| formula | space group | case | theory | remark | result |
|---|---|---|---|---|---|
| WHfAg₂O₆ | R3̄ | lattice fixed to that of Na₂HfWO₆ | r2SCAN | - | static dielectric constant 88.7 |
| ZnCdMg₂Te₄ | P4̄m2 | - | LDA+U | - | static dielectric constant 9.5 |
| LiNa₃Cl₂I₂ | C2 | - | HSE06 | - | computed band gap 4.80 eV |
| RuNb₅ | P4/mmm | uniaxially strained by +1.6% along [100], zero transverse strain | PBEsol | without LO-TO splitting | maximum zone-center phonon frequency (no LO-TO splitting) 244 cm⁻¹ |